First-principles data

Measurements on Th2S3 (Pnma) find a formation enthalpy of -262 kcal/mol, or -2.272 eV/atom (298 K). r²SCAN predicts that Th2S3 (Pnma) has a formation enthalpy of -2.23 eV per atom. r²SCAN gives ordered Sn0.5Ge0.125Si0.375 (P-43m) a shear elastic modulus of 41 GPa and an E of 100 GPa.